Simulation summary

| Formula | Space group | Case | Functional | Result |
|---|---|---|---|---|
| Rb2CaMgSb2 | P-4m2 | fixed Rb2CaMgBi2 cell | LDA (VWN) | calculated bandgap 0.87 eV |
| ordered Mn3Si1.5Ge0.5 | R3m | under 6 GPa pressure | DFT (PBEsol) | electronic density of states near the Fermi level (within about 0.2 eV) 0.940 states/eV per atom; spin polarisation of the electronic states near the Fermi level 60.96 %; largest local magnetic moment (spin contribution) 0.970 μ_B |